Q: What does r2SCAN+U give for C4Ca2FeMgO12 (P-1, #2)?
A: The specific heat capacity at constant volume cV (T = 298 K) is 0.777 kJ/(kg K).

Q: What does r2SCAN+U give for CoNa4O6Te (P2/c, #13)?
A: The specific heat capacity at constant volume cV (T = 298 K) is 0.638 kJ/(kg K).

Task: estimate the r2SCAN+U result for AlCr2O6V (R3, #146).
Answer: specific heat capacity at constant volume cV (T = 298 K) 0.626 kJ/(kg K)

Q: What does r2SCAN meta-GGA give for Ba2GaInO5 (Imma, #74)?
A: The specific heat capacity at constant volume cV (T = 298 K) is 0.350 kJ/(kg K).

Q: What does r2SCAN meta-GGA give for Mn2P2Sr (I4/mmm, #139)?
A: The specific heat capacity at constant volume cV (T = 298 K) is 0.442 kJ/(kg K).

Q: What does r2SCAN meta-GGA give for SrSc2Si3O10 (P21/m)?
A: The specific heat capacity at constant volume cV (T = 298 K) is 0.633 kJ/(kg K).

Task: estimate the r2SCAN meta-GGA result for O14Rb3V5 (P31m, #157).
Answer: specific heat capacity at constant volume cV (T = 298 K) 0.561 kJ/(kg K)

Q: What does r2SCAN+rVV10 give for Ba2CaGa2P4 (C2/m, #12)?
A: The specific heat capacity at constant volume cV (T = 298 K) is 0.360 kJ/(kg K).

Q: What does r2SCAN+U give for BaMnSnF6 (P3)?
A: The specific heat capacity at constant volume cV (T = 298 K) is 0.481 kJ/(kg K).

Task: estimate the r2SCAN meta-GGA result for H10Mg3Rb4 (Cmce, #64).
Answer: specific heat capacity at constant volume cV (T = 298 K) 0.592 kJ/(kg K)

Q: What does r2SCAN meta-GGA give for Sm2SiO4Se (Pbcm)?
A: The specific heat capacity at constant volume cV (T = 298 K) is 0.320 kJ/(kg K).

Task: estimate the r2SCAN+rVV10 result for PbRb2Te6Th2 (C2/m, #12).
Answer: specific heat capacity at constant volume cV (T = 298 K) 0.168 kJ/(kg K)

Q: What does r2SCAN+rVV10 give for CsHNaP (P3m1, #156)?
A: The specific heat capacity at constant volume cV (T = 298 K) is 0.451 kJ/(kg K).

Q: What does r2SCAN meta-GGA give for LaOPZn (P4/nmm, #129)?
A: The specific heat capacity at constant volume cV (T = 298 K) is 0.354 kJ/(kg K).

Task: estimate the r2SCAN meta-GGA result for BeLi2S4Si (I-4, #82).
Answer: specific heat capacity at constant volume cV (T = 298 K) 0.894 kJ/(kg K)

Q: What does r2SCAN meta-GGA give for Cu3F2O2 (P21/c, #14)?
A: The specific heat capacity at constant volume cV (T = 298 K) is 0.551 kJ/(kg K).

Task: estimate the r2SCAN+rVV10 result for RbS3 (P-1, #2).
Answer: specific heat capacity at constant volume cV (T = 298 K) 0.496 kJ/(kg K)

Task: estimate the r2SCAN meta-GGA result for X1-Er2O5Si.
Answer: specific heat capacity at constant volume cV (T = 298 K) 0.325 kJ/(kg K)

Q: What does r2SCAN+rVV10 give for LiTl2RhBr6 (P-3m1)?
A: The specific heat capacity at constant volume cV (T = 298 K) is 0.241 kJ/(kg K).

Q: What does r2SCAN meta-GGA give for GeO2 (I-42d, #122)?
A: The specific heat capacity at constant volume cV (T = 298 K) is 0.498 kJ/(kg K).

Q: What does r2SCAN+rVV10 give for Br3In (C2/m, #12)?
A: The specific heat capacity at constant volume cV (T = 298 K) is 0.273 kJ/(kg K).

Q: What does r2SCAN meta-GGA give for ilmenite-type MgO3Si?
A: The specific heat capacity at constant volume cV (T = 298 K) is 0.777 kJ/(kg K).

Q: What does r2SCAN+rVV10 give for AgAlSnTe4 (I-4, #82)?
A: The specific heat capacity at constant volume cV (T = 298 K) is 0.219 kJ/(kg K).

Task: estimate the r2SCAN+rVV10 result for CdMgTe2 (I-42d, #122).
Answer: specific heat capacity at constant volume cV (T = 298 K) 0.244 kJ/(kg K)

Q: What does r2SCAN meta-GGA give for monoclinic HfO2 (P21/c)?
A: The specific heat capacity at constant volume cV (T = 298 K) is 0.268 kJ/(kg K).

Q: What does r2SCAN meta-GGA give for AgBiMo2O8 (I-4, #82)?
A: The specific heat capacity at constant volume cV (T = 298 K) is 0.366 kJ/(kg K).

Q: What does r2SCAN meta-GGA give for O5Pb2S (C2/m, #12)?
A: The specific heat capacity at constant volume cV (T = 298 K) is 0.280 kJ/(kg K).

Task: estimate the r2SCAN meta-GGA result for Ag2GeO3 (P212121, #19).
Answer: specific heat capacity at constant volume cV (T = 298 K) 0.359 kJ/(kg K)

Q: What does r2SCAN+rVV10 give for BaCuSeTe2Y (Cmcm, #63)?
A: The specific heat capacity at constant volume cV (T = 298 K) is 0.233 kJ/(kg K).

Task: estimate the r2SCAN+U result for O10P2SrV2 (Fdd2, #43).
Answer: specific heat capacity at constant volume cV (T = 298 K) 0.605 kJ/(kg K)

Q: What does r2SCAN+U give for F7K2Mn2Rb (I4/mmm, #139)?
A: The specific heat capacity at constant volume cV (T = 298 K) is 0.674 kJ/(kg K).

Q: What does r2SCAN meta-GGA give for AsO4Zr (Cm, #8)?
A: The specific heat capacity at constant volume cV (T = 298 K) is 0.482 kJ/(kg K).